low quartz (SiO2), Ge_Si-Ge_Si pair, charge -1, spin 1/2, about C1 symmetry, nucleus: O with 2 Ge at 1.72 to 1.92 Å, 1.92 Å from the atom with the most spin by r2SCAN on HSE06 geometries (remark: this charge is never the stable one; in a test radical the isotropic part was over 25% off the all-electron value) -> ¹⁷O A_iso -143 MHz, b(¹⁷O) in A∥ = a + 2b -43.2 MHz